Task: estimate the DFT (PBEsol) result for the band of the C-H stretch of CH bonded to two C and Ru (4 modes per cell) at the reacting site before the step C5H5* + H* → CpH (earlier: CpH dissociates at a bond to H) on bare Ru(0001) (1.0 nm² cell) (remark: such values missed their lab check in r2SCAN+rVV10).
Answer: harmonic band position averaged over modes with intensities as weights 3096 cm-1

Task: estimate the rev-vdW-DF2 result for the band of the bend of CH bonded to two O (the lower in wavenumber of 2 such; one mode per cell) at the reacting site after the step O-HfCl3* + HCOOH → O-HfCl2(O2CH)* + HCl (earlier: HfCl4 binds at O-H and loses Cl as HCl) on (101)-oriented alpha-cristobalite SiO₂ with 4.9 Q3 Si-OH surface sites per nm² (1.6 nm² surface cell) (remark: such values missed their lab check in r2SCAN+rVV10; the product may have lower forms).
Answer: harmonic frequency ω 1014 cm-1

Task: estimate the r2SCAN+rVV10 result for the band of the Si-O stretch of O bonded to Hf and Si (one mode per cell) at the reacting site after the step O-H* + SiMe3Cl → O-SiMe3* + HCl on hydroxylated (1̄11) face of monoclinic-phase HfO₂ with singly coordinated OH at 2.3 nm⁻² and bridging OH at 2.3 nm⁻² (1.3 nm² surface cell) (remark: such values missed their lab check in r2SCAN+rVV10; the product may have lower forms).
Answer: harmonic frequency ω 953 cm-1 and ω_harm (D in place of H) 949 cm-1

Task: estimate the rev-vdW-DF2 result for the band of the antisymmetric Mo-O stretch of O bonded to C and three Mo (one mode per cell) at the reacting site before the step OMe* → O* + CH3* (earlier: OMe is adsorbed alone) on clean (110) surface of molybdenum (1.1 nm² surface cell) (remark: such values missed their lab check in r2SCAN+rVV10).
Answer: harmonic frequency ω 319 cm-1

Q: What does r2SCAN meta-GGA give for the complex formed by a Cd atom occupying a Ga lattice site and a S atom occupying a N lattice site (Cd_Ga–S_N) in GaN (charge 0, Cs symmetry, local vibrational mode: the 2nd highest of 3, in a phonon gap) (remark: its lab check passed, but had no case like this)?
A: The harmonic frequency ω is 421 cm-1 and the harmonic LVM frequency with the defect's S as S-34 instead of S-32 is 412 cm-1.

Q: What does rev-vdW-DF2 give for the band of the Ge-H stretch of GeH bonded to three Si (one mode per cell) at the reacting site after the step H2O(g) → OH* + H* (at neighbouring atoms of two dimers in one row (bare Ge and bare Ge)) on clean Si(001)-2×1 (2.4 nm² cell) (remark: the product may have lower forms)?
A: The harmonic frequency ω is 2009 cm-1.

Task: estimate the DFT (PBEsol) result for the band of the Ga-O stretch of OH bonded to Ga (one mode per cell) at the reacting site after the step O-SiH2(NHtBu)* + H2O → O-SiH2(OH)* + tBuNH2 (earlier: SiH2(NHtBu)2 binds at O-H and loses NHtBu as tBuNH2) on a-InGaZnO₄ surface at a coverage of 6.9 OH/nm² (1.2 nm² surface cell) (remark: such values missed their lab check in r2SCAN+rVV10; one small patch, and a learned potential made the glass; the product may have lower forms).
Answer: harmonic frequency ω 599 cm-1

Q: What does DFT (PBEsol) give for the band of the symmetric C-H stretch of CH3 bonded to N (the higher in wavenumber of 2 such; one mode per cell) at the reacting site after the step N-H* + Hf(NMe2)4 → N-Hf(NMe2)3* + HNMe2 on a-Si₃N₄ with NH₂ and NH surface densities of 4.3 and 4.3 nm⁻² (1.2 nm² surface cell) (remark: such values missed their lab check in r2SCAN+rVV10; one small patch, and a learned potential made the glass; the product may have lower forms)?
A: The harmonic frequency ω is 2889 cm-1.

Q: What does RPBE at r2SCAN's lattice give for the complex formed by H at an interstitial site and H at an interstitial site (Hᵢ–Hᵢ) in hexagonal La₂O₃ [P3̄m1] (charge 0, C2h symmetry, local vibrational mode: the highest of 4, mainly a stretch of H-H)?
A: The harmonic frequency ω is 4163 cm-1.

Task: estimate the RPBE result for C on S's site next to a vacancy of W in 2H-WS2 [P63/mmc] (2H polytype, at the measured lattice, charge 0, C1 symmetry, local vibrational mode: the highest of 6).
Answer: harmonic frequency ω 808 cm-1

Q: What does r2SCAN+rVV10 give for the band of the Si-O stretch of O bonded to two Al and Si (mixed with the bend of OH bonded to two Al; skeletal bend at Si bonded to three C and O; one mode per cell) at the reacting site before the step O-SiMe3* + TiCl4 → O-TiCl3* + SiMe3Cl (earlier: SiMe3(NMe2) binds at O-H and loses NMe2 as HNMe2) on hydroxyl-covered (0001) face of alpha-Al₂O₃ with 15.3 bridged OH groups/nm² (1.4 nm² surface cell) (remark: such values missed their lab check in r2SCAN+rVV10)?
A: The harmonic frequency ω is 936 cm-1.

Q: What does HSE06 at r2SCAN's lattice give for the complex formed by a F atom occupying an O lattice site and a N atom occupying an O lattice site (F_O–N_O) in argutite (GeO₂) (charge 0, C2v symmetry, local vibrational mode: the 2nd highest of 2) (remark: its lab check passed, but had no case like this; may lie within the host's longitudinal optical band)?
A: The harmonic frequency ω is 906 cm-1.

Task: estimate the RPBE at r2SCAN's lattice result for a vacancy of Sn next to interstitial H in α-SnO [P4/nmm] (charge -1, C1 but nearly Cs symmetry, local vibrational mode: the 3rd highest of 3, a bend or wag of H across its bond to O).
Answer: harmonic frequency ω 679 cm-1

Task: estimate the RPBE result for the complex formed by B at a substitutional site and N at a substitutional site (B_Ge–N_Ge) in Ge (at the measured lattice, charge 0, C3v symmetry, local vibrational mode: the 3rd highest of 3).
Answer: harmonic vibrational frequency (64-site supercell, single k-point) 320 cm-1

Q: What does r2SCAN+rVV10 give for the band of the C-H stretch of CH bonded to two C and Ru (5 modes per cell) at the reacting site after the step RuCp2 → Ru(C5H5)* + C5H5* on clean (111) surface of iridium (1.0 nm² surface cell) (remark: such values missed their lab check in r2SCAN+rVV10; the product may have lower forms)?
A: The harmonic band position averaged over modes with intensities as weights is 3236 cm-1, the anharmonic vibrational frequency in the Morse approximation is 3111 cm-1 and the ω_harm (D in place of H) is 2407 cm-1.

Q: What does PBEsol at r2SCAN's lattice give for N on P's site next to a vacancy of P in zinc-blende GaP [F-43m] (charge +1, C1 symmetry, local vibrational mode: the 3rd highest of 3)?
A: The harmonic vibrational frequency (64-site supercell, single k-point) is 416 cm-1.